According to DFT-r2SCAN, rutile GeO2 (P42/mnm) with Ce on 2.08% of the Ge sites (7.5×10²⁰ cm⁻³) (periodic array of neutral dopants, at the undoped r2SCAN lattice, site symmetry mmm) (remark: not checked against measurements; another form is close in energy, and other methods may prefer it) has an eigenstrain along the c axis of 0.545 %, a fractional change in lattice spacing normal to c if the supercell were relaxed of 0.413 %, a lattice strain Δa/a$_0$ normalised by the number of dopant atoms per unit volume of 6.12 Å^3 and a computed shift in band-gap energy when only the dopants' lattice strain is included of -0.194 eV.

According to DFT-r2SCAN, ZnO (hexagonal, P63mc) with 2.78% As occupancy on the Zn site (1.2×10²¹ cm⁻³) (periodic array of neutral dopants, at the undoped r2SCAN lattice, site symmetry m) (remark: not checked against measurements; another form is close in energy, and other methods may prefer it) has an eigenstrain along the c axis of 0.245 %, a fractional change in lattice spacing normal to c if the supercell were relaxed of 0.342 %, a lattice strain Δa/a$_0$ normalised by the number of dopant atoms per unit volume of 2.63 Å^3 and a computed shift in band-gap energy when only the dopants' lattice strain is included of -0.013 eV.